Formula & Space group & Case & Method & Remark & CBM effective mass [m₀] & observed \\
\hline
InGaAl₄N₆ & P3m1 & - & revPBE+D3(BJ) & - & 0.34 & - \\
ScCu₂InO₄ & P3̄m1 & - & r2SCAN meta-GGA & - & 0.52 & - \\
WMo₃S₆Se₂ & Pm & - & optB86b-vdW & doubtful & 0.66 & - \\
Hf2SnSiO8 & I-4m2 & +1.2% uniaxial strain along [110] & DFT (PBE) & - & 0.55 & - \\
InS & P63/mmc & - & LDA (VWN) & - & 0.11 & InS (orthorhombic, Pnnm): electron mass 0.4 m_e \\
Ge₃Sn₂SiN₈ & Pm & +1% [100] uniaxial strain & PBEsol+D3(BJ) & - & 0.24 & - \\
CaMg₂Sb₂ & P3̄m1 & - & DFT (PBE) & - & 0.30 & - \\
CdZnV₂S₇ & C2 & - & DFT (PBEsol) & - & 1.29 & - \\